Simulation summary

amorphous In-Ga-Zn-O (In:Ga:Zn = 5:1:6), O atom (neighbours Zn at 1.91 Å (which has 4 O), Zn at 1.91 Å (4 O), In at 2.04 Å (5 O)), no defects, quench #3, broadening = 1 eV, energy calibrated to expt. ZnO peak
functional: r²SCAN with a full core hole
remark: such values missed their lab check; a learned potential made the glass
rising-edge energy at 0.25 Mb in the O K-edge absorption spectrum: 531.57 eV
centre of gravity of the oxygen K-edge X-ray absorption spectrum over 528–548 eV: 538.46 eV
photon energy of the 1st of 2 absorption maxima at the oxygen K edge: 533.9 eV
energy of the 2nd of 2 peaks in the O K-edge XANES: 544.5 eV